Relaxed structures from a DFT study of the aqueous equilibrium [Ba(C2H7O7P2)(H2O)6]⁺ + H2O ⇌ [Ba(C2H6O7P2)(H2O)7] + H⁺; ligand, in any protonation state: 1-hydroxyethane-1,1-diphosphonate

They can include metastable forms and fragments. Learned potentials proposed many of the starting structures.

A dissolved species (1 Ba, 2 C, 23 H, 15 O and 2 P atoms, charge +1, singlet), relaxed in B3LYP-D4 in a continuum of water:
43
pbc="F F F"
Ba -1.342 0.35 0.281
O 0.975 -0.361 1.713
P 2.371 -0.337 1.17
O 2.77 1.228 1.125
O 3.458 -1.14 1.831
C 2.307 -0.876 -0.614
C 3.475 -0.302 -1.42
O 1.05 -0.435 -1.129
P 2.34 -2.727 -0.628
O 1.084 -3.318 -0.099
O 2.693 -3.208 -2.099
O 3.664 -3.121 0.129
H 3.413 -0.642 -2.464
H 3.429 0.795 -1.402
H 4.44 -0.624 -1.005
O 0.481 2.635 0.245
O -1.473 -2.399 -0.335
O -1.117 2.226 2.485
O -1.371 -1.302 2.722
O -1.205 1.275 -2.471
O -3.972 0.475 1.557
O -3.827 -0.332 -1.117
O -2.692 2.767 -0.588
H 3.712 1.42 0.982
H 1.068 -0.439 -2.099
H 1.922 -3.361 -2.674
H 3.787 -2.5 0.914
H 1.393 2.344 0.443
H 0.556 3.245 -0.504
H -1.835 -2.674 -1.19
H -0.564 -2.781 -0.301
H -0.534 2.789 1.939
H -1.852 2.799 2.747
H -1.663 -0.929 3.567
H -0.404 -1.154 2.698
H -1.834 1.992 -2.264
H -1.613 0.783 -3.199
H -4.189 -0.114 2.296
H -4.332 1.339 1.813
H -4.331 -0.083 -0.319
H -4.176 0.233 -1.823
H -3.66 2.822 -0.62
H -2.403 3.643 -0.289

A dissolved species (1 Ba, 2 C, 21 H, 14 O and 2 P atoms, charge +1, singlet), relaxed in B3LYP-D4 in a continuum of water:
40
pbc="F F F"
Ba 1.178 0.846 -0.14
O -1.626 -3.914 0.627
P -2.766 -2.931 0.117
O -3.286 -3.39 -1.188
O -3.899 -2.876 1.226
C -2.029 -1.241 0.144
C -3.036 -0.224 -0.403
O -0.808 -1.229 -0.606
P -1.546 -0.804 1.888
O -2.788 -0.932 2.722
O -0.567 -2.011 2.321
O -0.765 0.476 1.827
H -3.208 -0.412 -1.474
H -2.645 0.795 -0.277
H -3.999 -0.293 0.122
O 2.527 2.822 -1.64
O 3.555 -0.426 -1.018
O 0.533 3.307 1.091
O 0.879 -0.048 -2.864
O -0.703 2.085 -1.983
O 1.888 -1.511 1.429
O 3.15 1.578 1.724
H -1.663 1.97 -1.906
H -0.32 3.391 1.545
H 3.163 2.466 2.113
H 2.52 -1.347 2.148
H 2.186 3.134 -2.492
H 4.171 -0.822 -0.382
H 0.258 0.676 -3.069
H 4.079 1.305 1.688
H 0.667 4.163 0.654
H 1.576 0.014 -3.534
H -1.106 -3.531 1.374
H 2.924 3.606 -1.231
H -0.582 3.012 -2.239
H 2.254 -2.267 0.941
H 4.123 -0.022 -1.692
H -0.997 -1.315 -1.555
H -3.677 -2.226 1.957
H 0.383 -1.877 2.032

A dissolved species (1 Ba, 2 C, 19 H, 13 O and 2 P atoms, charge +1, singlet), relaxed in B3LYP-D4 in a continuum of water:
37
pbc="F F F"
Ba -0.083 1.431 -0.786
O -1.453 -0.036 1.095
P -0.882 -0.957 2.127
O 0.195 -0.408 3.04
O -2.111 -1.538 2.976
C -0.149 -2.446 1.284
C -1.034 -2.963 0.151
O 0.034 -3.423 2.309
P 1.507 -1.931 0.659
O 1.408 -0.881 -0.388
O 2.336 -1.546 1.944
O 2.291 -3.232 0.206
H -1.152 -2.208 -0.637
H -0.588 -3.867 -0.291
H -2.028 -3.22 0.545
O -0.634 -0.403 -2.85
O 2.575 1.918 -1.566
O -0.348 2.832 -3.228
O -0.058 4.198 -0.276
O 1.042 1.924 1.782
O -2.83 1.934 -1.09
H -1.852 -2.061 3.754
H 0.287 -4.268 1.903
H 1.742 -1.037 2.57
H 2.122 -3.515 -0.711
H -0.518 -1.351 -2.683
H -1.407 -0.346 -3.432
H 2.919 2.786 -1.828
H 3.32 1.475 -1.133
H -0.071 3.752 -3.36
H -0.215 2.409 -4.09
H -0.527 4.886 -0.773
H 0.079 4.576 0.606
H 0.823 1.154 2.356
H 2 2.042 1.869
H -3.244 2.627 -1.627
H -3.498 1.694 -0.429

A dissolved species (1 Ba, 2 C, 17 H, 12 O and 2 P atoms, charge +1, singlet), relaxed in B3LYP-D4 in a continuum of water:
34
pbc="F F F"
Ba -0.619 0.69 -1.208
O 1.99 0.337 -0.482
P 2.461 -0.403 0.737
O 3.321 0.569 1.682
O 3.267 -1.664 0.575
C 0.951 -0.872 1.732
C 1.288 -1.14 3.197
O 0.024 0.212 1.585
P 0.215 -2.358 0.911
O -0.425 -1.967 -0.374
O 1.369 -3.422 0.837
O -0.784 -3.074 1.914
H 2.008 -1.965 3.29
H 1.725 -0.238 3.648
H 0.376 -1.409 3.75
O -0.553 3.146 0.118
O -2.403 2.31 -2.664
O -3.027 0.224 0.149
O 0.946 1.939 -3.164
O -1.323 -0.912 -3.382
H 3.02 1.494 1.684
H -0.684 0.131 2.246
H 2.252 -2.945 0.682
H -1.702 -2.751 1.875
H -0.101 3.297 0.962
H -0.651 4.025 -0.278
H -3.137 1.978 -3.205
H -2.683 3.195 -2.382
H -3.914 0.517 -0.112
H -3.172 -0.582 0.668
H 0.652 2.326 -4.003
H 1.903 1.818 -3.265
H -1.406 -0.636 -4.307
H -1.185 -1.871 -3.417

A dissolved species with 12 outer waters (1 Ba, 2 C, 43 H, 25 O and 2 P atoms, charge +1, singlet), relaxed in B3LYP-D4 in a continuum of water:
73
pbc="F F F"
Ba -0.165 0.821 -0.089
O -1.513 -0.792 1.601
P -0.976 -1.853 2.516
O 0.101 -1.441 3.501
O -2.218 -2.513 3.261
C -0.233 -3.214 1.48
C -1.038 -3.477 0.204
O -0.162 -4.38 2.301
P 1.481 -2.65 1.089
O 1.493 -1.294 0.469
O 2.269 -2.745 2.458
O 2.189 -3.733 0.204
H -1.032 -2.61 -0.468
H -0.612 -4.335 -0.336
H -2.079 -3.711 0.467
O 0.271 -0.903 -2.352
O 2.327 2.211 -0.336
O -0.405 2.58 -2.346
O -1.07 3.235 1.106
O 0.849 1.092 2.597
O -2.827 0.891 -1.064
H -1.98 -3.213 3.937
H 0.238 -5.136 1.803
H 1.725 -2.278 3.147
H 1.967 -3.609 -0.805
H 0.99 -0.522 -2.91
H -0.565 -0.879 -2.874
H 2.383 2.743 -1.146
H 2.948 1.453 -0.49
H -0.666 3.512 -2.144
H -1.061 2.269 -2.99
H -1.525 3.875 0.538
H -0.206 3.669 1.351
H 0.673 0.218 3.017
H 1.8 1.239 2.707
H -3.059 1.744 -1.464
H -3.484 0.766 -0.326
O -0.993 5.209 -1.786
H -1.822 5.334 -1.295
H -1.122 5.704 -2.612
O 1.116 6.283 -0.282
H 1.868 6.412 -0.881
H 0.393 5.936 -0.852
O -1.325 -4.496 4.807
H -1.952 -5.228 4.91
H -0.801 -4.715 4.005
O 1.937 2.703 -3.801
H 1.114 2.726 -3.255
H 2.532 3.357 -3.404
O 3.631 -0.12 -0.903
H 2.973 -0.668 -0.422
H 3.334 -0.136 -1.84
O 1.134 -6.322 0.879
H 1.752 -5.644 0.544
H 1.677 -6.91 1.427
O -4.438 0.631 1.086
H -5.3 1.061 0.99
H -3.945 1.179 1.748
O 2.56 0.091 -3.476
H 2.941 -0.278 -4.287
H 2.424 1.059 -3.65
O -2.328 -0.783 -3.245
H -2.562 -0.291 -4.047
H -2.629 -0.215 -2.499
O 1.427 4.209 1.503
H 1.904 3.522 0.995
H 1.398 4.985 0.891
O 1.518 -3.358 -2.22
H 1.02 -2.499 -2.256
H 2.274 -3.239 -2.816
O -2.911 2.1 2.834
H -2.237 2.572 2.291
H -3.39 2.799 3.304

A dissolved species with 12 outer waters (1 Ba, 2 C, 45 H, 26 O and 2 P atoms, charge +1, singlet), relaxed in B3LYP-D4 in a continuum of water:
76
pbc="F F F"
Ba -0.121 0.79 0.685
O -1.497 -1.266 1.895
P -0.903 -2.443 2.619
O 0.075 -2.159 3.733
O -2.138 -3.323 3.138
C -0.03 -3.529 1.396
C -0.812 -3.677 0.095
O 0.149 -4.788 2.052
P 1.635 -2.787 1.103
O 1.537 -1.374 0.617
O 2.382 -2.917 2.496
O 2.441 -3.726 0.169
H -0.918 -2.715 -0.417
H -0.29 -4.376 -0.575
H -1.814 -4.076 0.307
O -1.136 -0.454 -1.784
O 1.59 1.321 -1.506
O -1.465 2.584 -1.187
O 1.352 3.043 1.506
O 0.677 0.547 3.376
O -3.708 0.87 -1.108
H -1.888 -4.062 3.72
H 0.479 -5.436 1.408
H 1.763 -2.625 3.217
H 2.349 -3.507 -0.883
H -0.832 0.158 -2.473
H -2.102 -0.309 -1.747
H 1.238 1.922 -2.18
H 2.027 0.588 -2.012
H -1.592 3.513 -0.94
H -1.061 2.612 -2.069
H 1.499 3.786 0.903
H 0.899 3.428 2.294
H 0.525 -0.386 3.638
H 1.629 0.721 3.571
H -3.022 1.565 -1.201
H -4.329 1.007 -1.866
O -2.023 2.561 1.904
H -2.073 3.376 1.381
H -2.944 2.192 1.862
O 3.955 -0.008 1.281
H 3.142 -0.478 1
H 4.009 0.779 0.693
O -3.731 -1.631 0.255
H -2.954 -1.543 0.849
H -3.743 -0.789 -0.24
O 2.999 -0.644 -2.783
H 2.936 -0.549 -3.746
H 3.921 -0.349 -2.552
O -0.198 3.732 3.686
H -0.44 4.662 3.813
H -0.978 3.323 3.253
O 5.415 0.305 -1.989
H 5.942 0.69 -2.705
H 5.063 1.072 -1.481
O -5.342 1.418 -3.239
H -5.247 0.776 -3.959
H -4.816 2.204 -3.522
O -4.478 1.489 1.493
H -5.188 2.147 1.51
H -4.339 1.279 0.539
O -0.319 -2.815 -3.08
H -0.656 -2.013 -2.619
H -0.321 -2.582 -4.02
O -3.764 3.642 -3.676
H -3.058 3.504 -3.024
H -3.302 3.699 -4.527
O 3.376 0.946 3.757
H 3.59 1.891 3.763
H 3.64 0.626 2.854
O 2.244 -3.211 -2.245
H 2.611 -2.305 -2.408
H 1.294 -3.132 -2.524
O 4.009 2.134 -0.491
H 3.094 2.022 -0.844
H 4.09 3.058 -0.212
